{"formula": "ordered WSe1.5Te0.5", "sg": "#10", "case": "freestanding sheet, 1 layer", "xc": "r2SCAN+D3(BJ)", "cleavage energy [J/m²]": 0.46}
{"formula": "TaO2I", "sg": "Cmcm", "case": "sheet, 1 layer", "xc": "r2SCAN+D3(BJ)", "cleavage energy [J/m²]": 0.26}
{"formula": "Sc2CF2", "sg": "#166", "case": "freestanding sheet, 2 layers", "xc": "SevenNet-l3i5+D3(BJ) (machine-learned potential)", "cleavage energy [J/m²]": 0.69}
{"formula": "AuInTe2", "sg": "#49", "case": "freestanding sheet, 2 layers", "xc": "PBEsol+D4", "cleavage energy [J/m²]": 0.49}